Computed values

Bi4NI (P3m1, #156) by rev-vdW-DF2 → density of states within about 0.4 eV of the Fermi level 0.358 states/eV per atom
Hf3Ta2Al3 (P6_3/mcm, #193) by PBEsol → density of states within about 0.4 eV of the Fermi level 0.656 states/eV per atom
MnFe4B2P (I4/mcm, #140), biaxial ε_∥ = -3%, (100) plane by LDA → density of states within about 0.4 eV of the Fermi level 1.104 states/eV per atom, spin polarisation near the Fermi level -10.66 %, largest spin moment on one atom 1.473 μB
Hf3Ta3BC5 (Cm, #8), biaxial ε_∥ = -1.6%, (001) plane by PBEsol → density of states within about 0.4 eV of the Fermi level 0.268 states/eV per atom, energy relative to the unstrained cell 11.55 meV/atom, mean in-plane stress, positive in tension -10.23 GPa
La2MnSb4 (P-4m2, #115) by PBEsol → density of states within about 0.4 eV of the Fermi level 0.496 states/eV per atom, largest spin moment on one atom 3.177 μB
ZrNb2V3N6 (P3m1, #156) by LAK → density of states within about 0.4 eV of the Fermi level 0.355 states/eV per atom
Ti3Nb2VN6 (Amm2, #38), biaxial ε_∥ = +1.5%, (001) plane by PBEsol → density of states within about 0.4 eV of the Fermi level 0.470 states/eV per atom
HgVAl4Se8 (F-43m, #216) by PBE → density of states within about 0.4 eV of the Fermi level 0.228 states/eV per atom, spin polarisation near the Fermi level 94.22 %, largest spin moment on one atom 3.058 μB